Computed values

Crystal  Symmetry  System  Functional  Remark  Result
Ia-3 In2O3 with 4.8×10²⁰ Se atoms/cm³ occupying 1.04% of the O positions  -  neutral dopants arranged periodically, fixed undoped r2SCAN cell, without spin-orbit interaction  LAK on r2SCAN geometries  not checked against measurements  computed mean energy of the second-lowest impurity band in the gap (above the valence band edge) 0.67 eV; computed bottom of the second-lowest impurity band in the gap (above the valence band edge) 0.66 eV; computed top of the second-lowest impurity band in the gap (above the valence band edge) 0.69 eV; filling of the second-lowest impurity band in the gap 100 %; share on Se of the second-lowest impurity band in the gap 29 %; share on Se's neighbors of the second-lowest impurity band in the gap 7 %
Ge(100)-(2×1), with one H on each dimer atom  -  reaction Ge-H* + GaMe3 → Ge-Me* + GaHMe2 (ligand's swap with surface hydrogen), 1.28 nm² cell  transition-state theory on RPBE//r2SCAN+rVV10  not checked against measurements  log10 of the rate of crossing the barrier in s⁻¹ (from the gas at 1 Torr, per free site, 100 °C) -23.4; log10 of the rate of crossing the barrier in s⁻¹ (from the gas at 1 Torr, per free site, 200 °C) -18.6; log10 of the rate of crossing the barrier in s⁻¹ (from the gas at 1 Torr, per free site, 300 °C) -15.5; log10 of the rate of crossing the barrier in s⁻¹ (from the gas at 1 Torr, per free site, 400 °C) -13.3
H-terminated 4H-SiC(000-1) (one H per top C atom) after adsorption of 2.0 HCl per nm²  -  in-plane supercell area: 0.98 nm2  r2SCAN+rVV10  a rebuilt layer, which a real surface needn't reach; on the hexagonally stacked one of this polytype's two terraces; this method missed its lab check on level shifts  highest occupied level of the slab's upper half (relative to vacuum) -5.42 eV; lowest unoccupied level of the slab's upper half (relative to vacuum) -2.49 eV
gas-phase dissociative electron attachment e⁻ + YCl2(NHtBu) → YCl(NHtBu) + Cl⁻  -  -  CCSD(T)//ωB97X-D3(BJ)  not checked against measurements  thermochemical threshold energy at 0 K 1.86 eV
GaSb  F-43m  Be_i at the 90° Ga-core Shockley partial, Burgers vector 1/6⟨112⟩, line along ⟨110⟩, glide plane (111), core structure: glide set, with the double-period reconstruction, one defect per 17.3 Å of line  r²SCAN  this method missed its lab check in Si; the core shifts or is rebuilt, so it depends on the defects' spacing  binding energy to the dislocation (positive if they attract, charge 0) 0.61 eV
monoclinic HfO2  -  complex formed by a Nb-on-Hf substitution and a N interstitial defect, in the q = +2 charge state  r²SCAN  -  Bader charge of O (mean over 2 atoms 1.5 Å from the defect's centre) -0.90 e; Bader charge of O (one atom 2.2 Å from the defect's centre) -1.29 e; Bader charge of O (one atom 2.3 Å from the defect's centre) -1.31 e; Bader charge of O (one atom 2.4 Å from the defect's centre) -1.26 e; Bader charge of O (one atom 2.8 Å from the defect's centre) -1.30 e; Bader charge of O (one atom 2.9 Å from the defect's centre) -1.29 e
amorphous SiO2 slab bearing 1.4 free OH groups per square nanometer  -  one impact of a neutral 5 eV Cl atom, perpendicular impact on a slab at 0 K, lateral offsets of 0.34 Å from O lying 0.6 Å below the uppermost host atom and 1.46 Å from Si lying 1.2 Å below it, depth negative above that atom  r2SCAN molecular dynamics  one trajectory, not a mean; a learned potential made the glass  distance from the projectile to its nearest atom (at 112.1 fs) 2.02 Å; distance from the projectile to its nearest atom (at 152.6 fs) 2.12 Å; distance from the projectile to its nearest atom (at 193.1 fs) 1.97 Å; distance from the projectile to its nearest atom (at 233.6 fs) 2.04 Å
CF on the (100) surface of rhodium  -  -  rev-vdW-DF2  -  shortest bond from adsorbate C to surface Rh 2.11 Å; C-F bond length within the adsorbate 1.36 Å